DFT results

Crystal & Symmetry & Case & Functional & Remark & Result \\
\hline
α-quartz SiO$_{2}$ & - & Al at the Si position paired with a F interstitial defect, in its lowest form at each charge & DD-r2SCAN & the supercell may bias an open shell's anisotropy; not checked against measurements & lowest principal value of the elastic dipole tensor for q = -1, E$_{F}$ = E$_{VBM}$ (positive = expansive) 4.3 eV; middle eigenvalue of the elastic dipole tensor, charge state -1, E$_{F}$ at the valence band maximum (positive for lattice expansion) 7.9 eV; largest eigenvalue of the defect force-dipole tensor at charge -1, with the Fermi level at the valence band edge (positive when the defect expands the lattice) 11.5 eV \\
m-ZrO$_{2}$ & - & C at the O position paired with Ca at the Zr position, in its lowest form at each charge & DD-r2SCAN & not checked against measurements & lowest principal value of the elastic dipole tensor for q = +4, E$_{F}$ = E$_{VBM}$ (positive = expansive) 15.3 eV; middle eigenvalue of the elastic dipole tensor, charge state +4, E$_{F}$ at the valence band maximum (positive for lattice expansion) 19.1 eV; largest eigenvalue of the defect force-dipole tensor at charge +4, with the Fermi level at the valence band edge (positive when the defect expands the lattice) 24.9 eV \\
β-Si3N4 & P63/m & Mg on Si's site next to interstitial H, in its lowest form at each charge & DFT-HSE06 & the supercell may bias an open shell's anisotropy; not checked against measurements & lowest eigenvalue of the elastic dipole tensor in charge state 0 (positive for lattice expansion) 13.1 eV; intermediate eigenvalue of the elastic dipole tensor in charge state 0 (positive for lattice expansion) 15.4 eV; maximum eigenvalue of the elastic dipole tensor P$_{ij}$ for q = 0 (positive = expansive) 23.4 eV \\
wurtzite GaN & - & B at the Ga position paired with a Ga vacancy, in its lowest form at each charge & DFT-r2SCAN & not checked against measurements & lowest principal value of the elastic dipole tensor for q = -1, E$_{F}$ = E$_{VBM}$ (positive = expansive) -17.1 eV; middle eigenvalue of the elastic dipole tensor, charge state -1, E$_{F}$ at the valence band maximum (positive for lattice expansion) -11.9 eV; largest eigenvalue of the defect force-dipole tensor at charge -1, with the Fermi level at the valence band edge (positive when the defect expands the lattice) -10.3 eV \\